Simulation summary

Calculations on C$_{16}$H$_{17}$ClO$_{6}$ (C2) with r²SCAN+rVV10 yield a hole mass (along b) of 17 m_e.